crystal, symmetry, case, method, remark, result
tetragonal Cr1 Ni9 Sn2, "P4/mmm, tetragonal", -, r2SCAN + spin-orbit coupling, -, anisotropy constant K -0.057 MJ/m³; anisotropy energy E_ani -0.052 meV per magnetic atom
Ge channel with an a-AlO0.33N0.78 dielectric, -, -, r²SCAN, a learned potential made the glass; this method failed its lab check, volumetric mass density of the gate dielectric 3.034 g/cm^3; optical permittivity of the dielectric 3.930
La6NiTe2, P-62m, -, r2SCAN+rVV10, -, V_zz at the Ni nucleus 6.39 ×10²¹ V/m²; Ni-site field-gradient asymmetry parameter 0.08; Ni quadrupolar coupling constant C_Q (absolute value) 25.0 MHz; position of the highest-frequency peak in the nickel NQR spectrum 12.5 MHz; V_zz at the Te nucleus -7.55 ×10²¹ V/m²; Te-site field-gradient asymmetry parameter 0.01
triclinic C2H8NNaO6P2, "P-1, triclinic", holes in the valence band, HSE06 + spin-orbit coupling, -, maximum S²σ/τ at 900 K 15 ×10¹⁰ W/(m K² s)